r²SCAN + spin-orbit coupling predicts that electrons in CuAuAl2O4 (space group P-6m2) (remark: The undoped crystal's own electrons and holes change the coefficient by 10 μV/K or more up to 10¹⁸ per cm³ at 900 K, and the second set's often at heavier doping and lower temperature too. Those values hang on the gap, and on giving electrons and holes the same relaxation time. r2SCAN usually makes a gap too narrow. HSE06 gives these bands a gap of 2.11 eV) has a 300 K Seebeck coefficient when doped to 1e+18 carriers per cubic centimeter of -484 μV K⁻¹, a 300 K Seebeck coefficient when doped to 1e+19 carriers per cubic centimeter of -289 μV K⁻¹, a 300 K Seebeck coefficient when doped to 1e+20 carriers per cubic centimeter of -118 μV K⁻¹ and a 300 K Seebeck coefficient when doped to 1e+21 carriers per cubic centimeter of -26 μV K⁻¹.
r²SCAN + spin-orbit coupling gives holes in PdSnSe4 (space group C2/m) (remark: The undoped crystal's own electrons and holes change the coefficient by 10 μV/K or more up to 10¹⁹ per cm³ at 300 K, up to 10¹⁹ at 600 K and up to 10²⁰ at 900 K, and the second set's often at heavier doping and lower temperature too. Those values, of which some even have their sign reversed, hang on the gap, and on giving electrons and holes the same relaxation time. r2SCAN usually makes a gap too narrow. HSE06 gives these bands a gap of 0.32 eV) a 300 K Seebeck coefficient when doped to 1e+18 carriers per cubic centimeter of 46 μV K⁻¹, a 300 K Seebeck coefficient when doped to 1e+19 carriers per cubic centimeter of 156 μV K⁻¹ and a 300 K Seebeck coefficient when doped to 1e+20 carriers per cubic centimeter of 58 μV K⁻¹.
r²SCAN + spin-orbit coupling predicts that conduction-band electrons in BaCaAl4O8 (space group P-31m) has a 300 K Seebeck coefficient when doped to 1e+18 carriers per cubic centimeter of -379 μV K⁻¹, a 300 K Seebeck coefficient when doped to 1e+19 carriers per cubic centimeter of -191 μV K⁻¹ and a 300 K Seebeck coefficient when doped to 1e+20 carriers per cubic centimeter of -56 μV K⁻¹.
HSE06 + spin-orbit coupling predicts that positive charge carriers (holes) in Ca3Ga4O9 (space group Cmm2) (remark: The holes are so heavy that they may hop rather than move in bands, which the calculation assumes) has a 300 K Seebeck coefficient when doped to 1e+18 carriers per cubic centimeter of 649 μV K⁻¹, a 300 K Seebeck coefficient when doped to 1e+19 carriers per cubic centimeter of 450 μV K⁻¹, a 300 K Seebeck coefficient when doped to 1e+20 carriers per cubic centimeter of 252 μV K⁻¹ and a 300 K Seebeck coefficient when doped to 1e+21 carriers per cubic centimeter of 50 μV K⁻¹.